Simulation summary

| Crystal | Space group | System | Method | Remark | Result |
|---|---|---|---|---|---|
| SiH4 adsorbed on Si-terminated PtSi(011) (axes b < a < c) precovered with 5.7 F per nm² | - | 1.58 nm² cell | r2SCAN+rVV10//rev-vdW-DF2 | the same calculation in rev-vdW-DF2 missed its lab check on clean surfaces; the surface itself rearranges; the layer rearranges into a lower form than its reference; it may split as it lands | adsorption energy (negative if bound) -0.29 eV; change in adsorption energy from the clean surface (positive if weaker) -0.05 eV |
| amorphous 3:1:2 indium-gallium-zinc oxide | - | Zn atom (neighbours O at 1.94, 2.04 and 2.06 Å; H at 1.62 Å; nearest metal In at 3.02 Å; 1.62 Å from the defect) at an O vacancy holding one H (charge -1; as H on metal; the missing O was bonded to 1 In, 1 Ga and 2 Zn; nearest metals Ga at 2.0 Å, Zn at 2.1 Å, Zn at 2.1 Å, In at 2.5 Å and Ga at 3.3 Å) | HSE06 on r2SCAN geometries | such values missed their lab check; a learned potential made the glass; it may ionize in a larger cell; metals trap two of the electrons, and in HSE06 such forms are almost never as stable as charge +1 | quadrupole coupling C_Q of ⁶⁷Zn 25.9 MHz; field-gradient asymmetry η 0.63 |
| 4H-SiC | - | Si-site Ru, 4H phase, neutral defect on the Si h site | r2SCAN + T-matrix | not checked against measurements | lowest resonant phonon-scattering frequency (sharp or broad, from the scattering phase shifts) 4.5 THz |
| α-quartz SiO2 | P3221 | Si-site Sn complexed with Si-site Ga, charge 0, spin 1/2, about C1 symmetry, nucleus: O with 1 Ga at 1.98 Å and 1 Sn at 2.00 Å, with the most spin | HSE06 | - | isotropic ¹⁷O hyperfine coupling a -42.2 MHz; axial ¹⁷O hyperfine coupling b (A∥ = a + 2b) -131 MHz; quadrupole coupling eQVzz/h of ¹⁷O -13.5 MHz; field-gradient asymmetry η 0.60; net spin on the atom (in its Voronoi cell) 0.903 electrons; net s spin on the atom (in its PAW sphere) 0.012 electrons |
| Ti2CN | I41/amd | interstitial F diffusion, F on the N site with that atom kicked out in the ground state, along the fastest diffusion direction, [001] | r2SCAN + harmonic transition-state theory | not checked against measurements; the lowest interstitial has a host atom off its site, which may take a high barrier to reach; in the undisturbed crystal it would dissolve less, bind to vacancies much more strongly and perhaps move faster; most of the impurity would be trapped at vacancies, so a measured diffusivity would be lower; reaching this path from the most stable site may cost more | log10 of the diffusivity in m²/s (100 °C) -35.7; log10 of the diffusivity in m²/s (400 °C) -23.0; log10 of the diffusivity in m²/s (800 °C) -17.2; activation energy of diffusion (Arrhenius slope at 400 °C) 2.10 eV; log10 of the diffusion prefactor D0 in m²/s (400 °C) -7.3 |
| near-interface In_Hf in an a-HfO2/a-In3GaZn2O8 stack | - | distance to interface 2 = 5.6 Å, in a-HfO2, O coordination number 6 | TASK | one site in one model; shallow levels aren't counted | stable charge with the Fermi level at the VBM of amorphous In3GaZn2O8 1 e; stable charge with the Fermi level at the CBM of amorphous In3GaZn2O8 -1 e |
| heterobilayer of ZrSSe over GaSe, AbbA CbA stacked, with the ZrSSe layer's Se, Zr and S planes in that order going up | - | stacking sequence read from the bottom up, capital letters denote anions, lattice-matched by strain | optB86b-vdW | not checked against measurements | valence band maximum relative to the vacuum above -5.876 eV; conduction band minimum relative to the vacuum above -5.286 eV |
| Ge(100)-(2×1), with one OH and one H on each dimer, and every OH on the same side of the row | - | etch step (*Ge)2(*GeH)Ge(OH) + HF(g) + HF(g) → (*Ge)2GeF(OH) + *GeH2 + HF(g) (HF breaking the Ge-Ge dimer bond, with a second HF as the proton's relay), at the Ge that starts bonded to O at 1.80, Ge at 2.44, Ge at 2.45 and Ge at 2.51 Å, whose 2.51 Å bond breaks, 1.28 nm² cell | r2SCAN+rVV10 | - | change in the cell's outward dipole (after the step, with any gaseous product gone, from the surface before the step) -0.04 e Å |
| amorphous In-Zn mixed oxide with a molar In-to-Zn ratio of 2:1 | - | O atom (bonded to 3 In; 1.83 Å from the defect) at an O vacancy holding two H (charge +2; as one H on metal and a hydroxyl; the missing O was bonded to 4 In; nearest metals In at 1.9 Å, In at 2.0 Å, In at 2.4 Å, In at 2.6 Å and In at 3.3 Å) | LAK on r2SCAN geometries | such values missed their lab check; a learned potential made the glass; includes a lasting rearrangement of the glass | quadrupole coupling C_Q of ¹⁷O 3.55 MHz |
| alpha-Al2O3 | - | Al-site La complexed with Al-site Ga, charge 0, atom: O with 3 Al at 1.83 to 1.94 Å and 1 La at 2.49 Å, 2.5 Å from the defect | r2SCAN ΔSCF | such values missed their lab check | core-level O 1s binding-energy shift (relative to the perfect crystal) -0.61 eV; initial-state part of the O 1s shift (relative to the perfect crystal) -0.47 eV; final-state (screening) part of the O 1s shift (relative to the perfect crystal) -0.14 eV |
| amorphous Ga2O3 | - | O atom (bonded to 3 Ga; 2.50 Å from the defect) at interstitial H (charge -1; as H on metal; nearest metals Ga at 1.7 Å, Ga at 1.8 Å, Ga at 2.6 Å, Ga at 2.9 Å and Ga at 3.2 Å) | LAK on r2SCAN geometries | such values missed their lab check; a learned potential made the glass; usually not the lowest form at this charge | quadrupole coupling C_Q of ¹⁷O 5.51 MHz |
| amorphous 1:2:1 indium-gallium-zinc oxide | - | O atom (bonded to 3 Ga at 1.86 to 1.94 Å), pristine, quenched model 8 | r2SCAN with semicore states | such values missed their lab check; a learned potential made the glass | quadrupole coupling C_Q of ¹⁷O 4.54 MHz |
| a single Pd adatom on monolayer 1T-PtSe2 | - | unreacted with the surface | HSE06+D3(BJ)//r2SCAN+rVV10 | the same calculation in r2SCAN+rVV10 missed its lab check | binding energy against the free atom (positive if bound) 2.31 eV |
| Si | - | substitutional N complexed with substitutional Ge, net magnetization 0 μB (q = +1), 1 μB (q = 0) | DD-r2SCAN | such values missed their lab check | vertical emission energy if radiative (electron capture at charge +1) 0.49 eV; vertical photoionization energy (hole release from charge +1) 0.66 eV |
| AlN(10-10), with one OH on each top Al and one H on each top N | - | recoil ejection of Al from the surface, kick along the outward normal to the Al atom, which has 4 Al-N bonds to the surface and lies 3.09 Å below the highest atom, 0.93 nm² cell at 0 K | r2SCAN | not checked against measurements | frozen-atom removal energy (to take neutral Al far away with every atom frozen) 13.92 eV |
| aqueous [Ru(NO3)(OH)3(H2O)2] | - | octahedral, triplet, ligand bound by 1 O; ligand, in any protonation state: nitrate | B3LYP-D4/C-PCM with no outer waters | - | highest harmonic wavenumber 3791 cm-1 |
| saddle point for the gas-phase TaFI4 + HF → TaF2I3 + HI protonolysis reaction | - | singlet pathway | ωB97X-D3(BJ) | - | H-I distance (forming bond) 1.80 Å; H-I Mayer bond order (forming bond) 0.63 |
| reaction Ir(MeCp)(cod)* → Ir(MeCp)* + cod* on Ir(111) precovered with 7.4 O per nm² | - | 1.61 nm² cell, cod: 1,5-cyclooctadiene | rev-vdW-DF2 | this method missed its lab check on clean surfaces' barriers; includes a transfer of charge that depends on the cell, and is probably overstated; DFT didn't follow the whole path | activation barrier from the adsorbed reactant 1.85 eV |
| Ta2C | P-3m1 | dissolved Sn, rich limits set by the pure elements or spontaneous vacancies, ignoring other compounds | RPBE on r2SCAN geometries | the same calculation in r2SCAN missed its lab check | equilibrium activation energy of diffusion by Ta vacancies, from its most stable site (Ta-rich) 8.11 eV; equilibrium activation energy of diffusion by Ta vacancies, from its most stable site (C-rich) 7.11 eV |
| gaseous VF5 in the saturated vapor over solid VF5 | - | chain structure, space group Pnma, 8 formula units per primitive cell | rev-vdW-DF2 | this method missed its lab check on differences between like compounds; melting and decomposition are ignored; this functional's sublimation energies depend on the pseudopotentials | mole fraction (at the temperature where the vapor pressure is 1 Torr) 1 |
| C-type Y2O3 | - | Y-site Sn, q = 0, S = 1/2, 6-fold coordinated Y site with a mean O–Y distance of 2.28 Å, approximate S6 symmetry | DD-PBE0 on HSE06 geometries | this charge is never the stable one | net spin on all the O atoms 0.58 electrons; net spin on all the Sn atoms 0.35 electrons; net spin on all the Y atoms 0.07 electrons |
| bare Pt(111) | - | O atom (in C3NiO3; bonded to C; O-C 1.13 Å) of the adsorbed product of the step Ni(CO)4 → Ni(CO)3* + CO*, coverage 0.94 per nm² | PBEsol ΔSCF on r2SCAN+rVV10 geometries | its lab check passed, but had no case like this; the program warned about the relaxation's electronic state; the product may have lower forms; a charge-transfer final state, so the main line may lie higher | core-level O 1s binding energy (from the Fermi level, calibrated to one measured line) 532.70 eV |
| amorphous La2Hf2O7 | - | reaction La-O + NH3 → La-NH2 + H-O of one molecule with one La-O bond, at one 2.55 Å bond picked as typical, with the attacked La bonded to 8 O, and the leaving O to 1 Hf and 3 La at angles of 101°, 111° and 115° to the bond, before the molecule comes | r2SCAN+rVV10 | a learned potential made the glass | Bader charge of the attacked La 2.16 e; Bader charge of the leaving O -1.36 e |
| gaseous PbI2 | - | name: lead diiodide | binary-encounter-Bethe (BEB) theory on Hartree-Fock orbitals with an ωB97M-V threshold | this method missed its lab check; too low, as an outer core shell is left out | peak total electron-impact ionization cross section 15.4 Å² |